DFT results

Crystal; Space group; System; Functional; Remark; Substitution energy [eV]
BP; Imm2, no. 44; Ge replacing P, under -1.2% of biaxial strain in the (110) plane, 1 in 16; DFT-PBEsol; doubtful; 2.02
Y2PtNiBi2; R3m; Co substituting for Ni, 1 in 4; PET-OMat-S (machine-learned potential); -; 0.68
ordered AlP0.5As0.5; R3m, no. 160; Sn replacing Al (next to 3 As and 1 P), 1 in 14; DFT-PBEsol; -; 1.74
CuPt-type In0.5Al0.5P; -; Zn replacing In, 1 in 7; DFT-PBEsol; doubtful: it includes the strain energy of another functional's geometry; 0.52
ordered Ta0.5Nb0.5Cr2; F-43m, no. 216; Hf replacing Ta, 1 in 4; DFT-PBEsol; -; -0.05
Ge2Ta; P3212, no. 153; As replacing Ge, 1 in 18; DFT-r2SCAN; doubtful: it includes the strain energy of another functional's geometry; 0.07
H2NaO2Rb; Pm, no. 6; Cs replacing Rb, 1 in 6; MACE-MPA-0 (machine-learned potential); -; 0.03
Ti2VN3; I4/mmm; Co substituting for V, 1 in 5; DFT-PBEsol; -; 3.05
NbS8SnW2; P-6m2, no. 187; P replacing S (site 2 of 4), 1 in 24; DFT (LDA); doubtful: it includes the strain energy of another functional's geometry; 2.46
Si4Ge3Sn; P3m1; Pb substituting for Sn, 1 in 4; DFT-PBEsol; -; 0.81
ordered Sn0.25Si0.25Ge0.5; R3m, no. 160; B replacing Si, 1 in 7; PET-MAD-S 1.6 (machine-learned potential); -; 1.07
InGa2N3; P63mc; Mn substituting for Ga (site 1 of 2), 1 in 12; PET-OMat-S (machine-learned potential); -; 1.46
ullmannite-type PdSSb; P213, no. 198; Ge replacing Sb, 1 in 8; PET-OMAD-S (machine-learned potential); -; -0.15
W3MoSSe7; P3m1; Bi substituting for W (site 3 of 3), 1 in 9; PBE+D3(BJ); -; 4.76
pyrochlore La2O7Ti2; -; Ce replacing La, 1 in 8; SevenNet-0 (machine-learned potential); -; 0.14
CdCu2GeTe4; C2, no. 5; As replacing Te (site 1 of 2), under +0.75% of biaxial strain in the (110) plane, 1 in 20; DFT-PBEsol; doubtful: it includes the strain energy of another functional's geometry; 0.66
Mo4NbP6Ta; Cm, no. 8; Sb replacing P (site 2 of 3), 1 in 12; DFT-r2SCAN; -; 2.65
Cu2HgSe4Si; I-4, no. 82; Al replacing Si, 1 in 4; DFT (LDA); -; -1.08
Cu3Se2; Cmm2; Br substituting for Se (8-fold site), 1 in 12; DFT (LDA); doubtful: it includes the strain energy of another functional's geometry; -0.11
ordered In0.25Ga0.75Se; P3m1, no. 156; P replacing Se (site 4 of 4), 1 in 16; SevenNet-l3i5 (machine-learned potential); doubtful: it includes the strain energy of another functional's geometry; 1.33
HfSe2; P-3m1, no. 164; Zr replacing Hf, under -1.5% of biaxial strain in the (0001) plane, 1 in 9; PBE+D3(BJ); -; 0.00
Al13Os4; P-1, no. 2; Fe replacing Al (site 7 of 7), 1 in 26; DFT-PBE; -; 0.70
boron subarsenide (AsB6); -; Ge replacing B (next to 6 B), 1 in 24; DFT-PBE; -; 3.02
ordered CdS0.5Se0.5; P3m1, no. 156; Ga replacing Cd (next to 1 S and 3 Se), 1 in 18; DFT (LDA); doubtful: it includes the strain energy of another functional's geometry; 0.59